Formula; Case; Functional; Bader charge of S (ground state) [e]
baddeleyite-type hafnium oxide; Sc replacing Hf neighboring S replacing O, charge +1, on the O site with 3 Hf at 2.04 to 2.14 Å, atom: S with 1 O at 1.70 Å, 1 Sc at 2.46 Å and 5 Hf at 2.50 to 3.34 Å, part of the defect; r2SCAN meta-GGA; -0.12